First-principles data

intermetallic Ag6InGa5 in C2/m / r2SCAN / formation energy 0.05 eV per atom
intermetallic CeZnIn in P63/mmc / r2SCAN / formation energy -0.50 eV per atom